Compound & Symmetry & Method & Result \\
\hline
orthorhombic VMoRhPt & Pmmm & r2SCAN meta-GGA & B0 277 GPa \\
tetragonal MgTi₂Ga₂ & P4/mbm & r2SCAN meta-GGA & resistivity × MFP, worst axis 56.1 ×10⁻¹⁶ Ω m² \\
hexagonal Sr₂Pd₃Zn₆ & P-62m & r2SCAN meta-GGA & Sr 4d PDOS at EF (states/eV/Sr atom) 0.51; Pd 4d PDOS at EF (states/eV/Pd atom) 0.14; Zn 3d PDOS at EF (states/eV/Zn atom) 0.006 \\
cubic LiIn₂CrCl₆ & Fm-3m & r²SCAN+U & V/N 24 Å³/atom \\
fresnoite (Ba₂TiSi₂O₈) & - & r2SCAN meta-GGA & number of electrons in occupied 2p states per O atom 5.1; centre of gravity of the occupied O 2p states with respect to the top of the valence band -1.98 eV \\
CsBiSnI6 & P312 & r²SCAN+rVV10 & electron mass m* in the basal (ab) plane 1.9 mₑ; electron m* (∥ c) 0.94 mₑ \\
monoclinic Cs₂Rb₂V₂O₇ & C2/m & r²SCAN + spin-orbit coupling & spin splitting of the valence band 0.00 meV; linear spin-splitting coefficient for holes 0.00 eV Å; magnitude of the conduction-band spin splitting 0.00 meV; conduction-band spin-splitting coefficient α 0.00 eV Å \\
tetragonal V₃Rh₂ & I4/mmm & r2SCAN meta-GGA & net magnetization 0.0 μB per atom \\
orthorhombic TaPt₂Zn₂ & Cmmm & r2SCAN meta-GGA & average net Bader charge per Ta atom 1.37 e; average net Bader charge per Pt atom -1.02 e; average net Bader charge per Zn atom 0.34 e \\
monoclinic LiGaW₂O₈ & P2/c & r2SCAN meta-GGA & B0 111 GPa \\
tetragonal NbRh₄Pt₄ & I4/mmm & r2SCAN meta-GGA & reflectance at 450 nm 69 %; reflectance at 550 nm 65 %; reflectance at 633 nm 66 %; reflectance at 650 nm 67 % \\
rhombohedral Mg₁₆Al₁₃ & R3m & r2SCAN meta-GGA & V/N 20 Å³/atom \\
monoclinic Cs₃Pr₂NdSe₆ & C2/m & r²SCAN+rVV10 & effective mass of electrons along the crystallographic b axis 0.45 mₑ; electron effective mass me* along the a direction 0.45 mₑ; me* (⊥ ab) 0.62 mₑ \\
trigonal ZnPtIrO₆ & P-31c & r2SCAN meta-GGA & number of electrons in occupied 3d states per Zn atom 9.9; centre of gravity of the occupied Zn 3d states with respect to the top of the valence band -5.14 eV; number of electrons in occupied 5d states per Pt atom 7.5; centre of gravity of the occupied Pt 5d states with respect to the top of the valence band -4.09 eV; number of electrons in occupied 5d states per Ir atom 6.2; centre of gravity of the occupied Ir 5d states with respect to the top of the valence band -4.83 eV \\
tetragonal Pd₄Au₄Sn & I4/mmm & r2SCAN meta-GGA & ⟨ε2^inter⟩ (800–2500 nm) 39 \\
tetragonal Sr₂La₂Mn₄O₁₁ & I4/mmm & r²SCAN+U & net magnetization 0.0 μB per atom \\
SrBiCuOSe2 & P21/m & r²SCAN shifted to the HSE06 gap + spin-orbit coupling & calculated absorption onset relative to the band gap 0.12 eV; photon energy hν at the 10 per micron onset of direct absorption 1.92 eV; optical absorption coefficient for vertical transitions at a wavelength of 589 nm 16 per μm; ideal solar cell efficiency for a 0.5 μm thick absorber with direct absorption only 28.0 % \\
MnFeCo6 & Amm2 & r2SCAN meta-GGA & plasma frequency 6.56 eV; √⟨v_F²⟩ 5.25 ×10⁵ m/s; electrical resistivity times electron MFP 7.84 ×10⁻¹⁶ Ω m²; min. plasma freq. 6.31 eV; highest plasma frequency ωp in any direction 6.72 eV; resistivity–mean free path product along the best axis 7.23 ×10⁻¹⁶ Ω m² \\
beta-DyAl₃ & R-3m & r2SCAN meta-GGA & bare conduction-electron plasma energy Ep 3.96 eV; smallest principal value of unscreened ħω_p 3.85 eV; lowest plasmon energy 15.06 eV; solar absorptance of an opaque sample 38 %; visible light transmittance of a 10 nm film 15 %; width of the energy range where the principal components of Re ε differ in sign 0.00 eV \\
orthorhombic Y₆GaSi₂ & Immm & r2SCAN meta-GGA & g(EF) 0.64 per eV per atom \\
CsAcCoO4 & P21/m & r²SCAN+U & energy offset ΔE to the next same-spin valence band 0.00 eV \\
tetragonal PdAuBi₄ & I4/mcm & r²SCAN+rVV10 & enthalpy of formation 0.0 eV per atom \\
triclinic CsNa₂Cu₂Cl₆ & P-1 & r²SCAN+rVV10 & net magnetization 0.1 μB per atom \\
Er2CF2 & P-3m1 & r²SCAN shifted to the HSE06 gap & n∞ 2.45; ε∞ 6.02; real part of the complex refractive index at 589 nm 2.94; long-wavelength birefringence 0.248; Δn at 589 nm 0.692; photon energy hν at the 1 per micron onset of direct absorption 2.20 eV \\